Computed values

r2SCAN on HSE06 geometries predicts that carbon on the oxygen site complexed with magnesium on the hafnium site in monoclinic hafnium dioxide (charge +1, spin 1/2, on the O site with 3 Hf at a mean 2.08 Å, about C1 symmetry, nucleus: O with 3 Hf at 2.08 to 2.23 Å and 1 Mg at 2.10 Å, 3.12 Å from the atom with the most spin) (remark: in a test radical the isotropic part was over 25% off the all-electron value) has a ¹⁷O isotropic hyperfine coupling constant of -15.0 MHz and an axial component of the ¹⁷O hyperfine tensor, (A∥ − A_iso)/2 of -3.50 MHz.

r2SCAN on HSE06 geometries predicts that magnesium on the aluminum site complexed with zinc on the aluminum site in α-aluminium oxide (R-3c) (charge +1, spin 3/2, about C1 symmetry, nucleus: O with 3 Al at 1.88 to 2.05 Å, 6.18 Å from the atom with the most spin) (remark: in a test radical the isotropic part was over 25% off the all-electron value) has a ¹⁷O isotropic hyperfine coupling constant of -23.4 MHz and an axial component of the ¹⁷O hyperfine tensor, (A∥ − A_iso)/2 of -29.6 MHz.

DD-PBE0 on HSE06 geometries predicts that Hf on Zr's site next to Ta on Zr's site in monoclinic ZrO2 (P21/c) (charge 0, spin 1/2, about C1 symmetry, nucleus: O with 1 Ta at 2.12 Å, 1 Hf at 2.16 Å and 2 Zr at 2.26 to 2.28 Å, 2.12 Å from the atom with the most spin) has a ¹⁷O isotropic hyperfine coupling constant of 1.43 MHz, an axial component of the ¹⁷O hyperfine tensor, (A∥ − A_iso)/2 of -2.76 MHz, a ¹⁷O quadrupolar coupling constant C_Q of 1.13 MHz and a site spin magnetisation (Voronoi-cell integration) of 0.030 electrons.